Simulation summary

Compound & Symmetry & Theory & Density [g/cm³] & Energy above competing phases [meV/atom] & Cohesive energy [eV/atom] \\
\hline
KAcS$_2$ & Fd-3m & r2SCAN+rVV10 & 4.49 & -75 & 4.92 \\